DFT results

We ran DFT (r2SCAN) on CaZnO₂ in Cmcm and found that its formation energy per atom is -2.36 eV atom⁻¹. We ran r²SCAN+SOC on ZrNbAlC in P6₃mc and found that its formation energy per atom is -0.71 eV atom⁻¹. When Cr₂SiMoC₄ in P3m1 is calculated with DFT-PBEsol, the formation energy per atom is 0.39 eV atom⁻¹. When Sc₄Te₃ in R3̄m is calculated with hybrid DFT (HSE06) (remark: doubtful: it includes the strain energy of another functional's geometry), the formation energy per atom is -1.02 eV atom⁻¹.